Calculated properties

tetragonal intermetallic Mo2Pd3 in I4/mmm, tetragonal, (001)-oriented surface, 9.9 Å thick film / MEAM (force field) / surface energy γ 1.5 J/m2
BaCuAs in I41md, (110) surface, 9.4 Å film / HSE06 hybrid DFT / surface energy γ 0.6 J/m2
tetragonal cerium cobalt germanide CeCoGe3 in I4mm, tetragonal, (100)-oriented surface, 6.4 Å thick film / optPBE-vdW (remark: doubtful: it includes the strain energy of another functional's geometry) / surface energy γ 1.1 J/m2
tetragonal barium indium telluride BaIn2Te4 in I422, tetragonal, (100)-oriented surface, 12.7 Å thick film / DFT-LDA (remark: doubtful: it includes the strain energy of another functional's geometry) / surface energy γ 0.3 J/m2
monoclinic tin telluride Sn2Te5 in C2/m, monoclinic, (100)-oriented surface, 17.5 Å thick film / r2SCAN meta-GGA / surface energy γ 0.1 J/m2
rhombohedral platinum boride Pt4B in R-3m, rhombohedral, (0001)-oriented surface, 15.8 Å thick film / DFT (PBEsol) / surface energy γ 1.5 J/m2
Zr2Co3Al in P63/mmc, (10-10) surface, 8.7 Å film / EAM (force field) / surface energy γ 2.2 J/m2
BaCuBi in I41md, (110) surface, 10.0 Å film / r2SCAN meta-GGA / surface energy γ 0.5 J/m2
rhombohedral intermetallic CoPt2Ni2 in R3m, rhombohedral, (11-20)-oriented surface, 9.2 Å thick film / EAM (force field) / surface energy γ 2.3 J/m2
Hf2GaC in R-3m, (11-20) surface, 8.1 Å film / r2SCAN meta-GGA / surface energy γ 2.5 J/m2
rhombohedral intermetallic Pt4Cu in R-3m, rhombohedral, (10-11)-oriented surface, 7.1 Å thick film / MEAM (force field) / surface energy γ 2.0 J/m2
trigonal intermetallic AgAl5 in P-3m1, trigonal, (10-10)-oriented surface, 9.9 Å thick film / DFT (PBEsol) / surface energy γ 1.0 J/m2
Sc3SiSe2 in Immm, (010) surface, 10.8 Å film / MS-PBEl (remark: doubtful: it includes the strain energy of another functional's geometry) / surface energy γ 0.5 J/m2
cubic vanadium germanide VGe in P213, cubic, (001)-oriented surface, 7.2 Å thick film / PET-OMat-S (machine-learned potential) / surface energy γ 1.5 J/m2
trigonal HfZrCTe in P-3m1, trigonal, (11-20)-oriented surface, 5.2 Å thick film / DFT (PBEsol) / surface energy γ 1.9 J/m2
monoclinic niobium selenide Nb2Se in C2/m, monoclinic, (100)-oriented surface, 6.9 Å thick film / MACE-MPA-0 (machine-learned potential) / surface energy γ 1.0 J/m2